| Compound | Symmetry | Case | Method | Remark | Result |
|---|---|---|---|---|---|
| (210)-oriented BiGdO₄ surface | P2₁/c | outermost layer 2 O (out of 3 O), subsurface O, O, O, O (out of 3 O) and O | r²SCAN | - | surface energy 1.0 J/m² |
| hexagonal BaO₃Ti | - | Ba vacancy, site 4f at 1/3 2/3 0.1 | r2SCAN with HSE06 band edges | The perfect crystal gains by a distortion that a defect or a carrier set off in another calculation, so it is probably unstable at 0 K, and these numbers are for the undistorted form | transition level above valence band (+2/-2) 1.00 eV; transition level below conduction band (+2/-2) 2.32 eV |
| (010)-oriented Al₃Ge₄La₂ surface | Cmce | outermost layer a half-occupied layer of Al, subsurface Ge | r²SCAN | - | outer atoms move out from slab middle (Al) -0.35 Å |
| Cu₂Sn₂Sr | C2/m | neutral Sn vacancy, Sn-rich | r²SCAN | - | formation energy 1.9 eV |
| 4H-CSi | - | Mo interstitial migration, q = +1, unpaired electrons: 1 | r²SCAN | this method missed its lab check | migration barrier (within the (0 0 1) plane) 3.32 eV |
| (010)-oriented Al₂As₆Sr₅ surface | Pbam | outermost layer Sr, subsurface Sr and As, from the bulk band edges | r2SCAN+rVV10 | - | ionization potential 1.9 eV |
| (100)-oriented AsGa₄Sb₃ surface | P4̄3m | outermost layer a half-occupied layer of SbAs, subsurface 2 Ga | r2SCAN+rVV10 | - | outer atoms move out from slab middle (Sb) 0.17 Å; outer atoms move out from slab middle (As) -0.06 Å |
| RbReH2Cl8 | P-1 | - | r2SCAN+rVV10 | - | exfoliation energy 10.8 meV/Å²; exfoliation energy 47 meV/atom; layer ionisation energy 6.71 eV |
| AsCa₃Cl₃ | Pm3̄m | substitutional O impurity at the As site, in the growth that favours it most | r2SCAN+rVV10 with HSE06 band edges | - | formation energy with Fermi level in mid gap 1.25 eV |
| Ge7Si25 | P1 | Ga on Ge's site, site 1a at 1.0 0.99 0.25 | DD-RSH-CAM | - | transition level above valence band (0/-1) 0.03 eV; transition level below conduction band (0/-1) 0.97 eV |
| (0001)-oriented F₆IrRu surface | R3̄ | outermost layer a half-occupied layer of Ir, subsurface 3 F | r²SCAN | - | empty surface states below conduction bottom 0.15 eV; tensile surface stress averaged over directions 0.1 N/m |
| chalcopyrite CuGaSe₂ | - | Cu-on-Ga antisite defect | DD-RSH-CAM | - | zero phonon line (hole capture at charge -2) 1.58 eV; relaxation energy (hole capture at charge -2) 0.16 eV; mean phonon energy (hole capture at charge -2) 24 meV; lower bound on the Huang Rhys factor (hole capture at charge -2) 6.7; classical barrier to nonradiative capture (hole capture at charge -2) 3.12 eV; emission peak if radiative (hole capture at charge -2) 1.42 eV |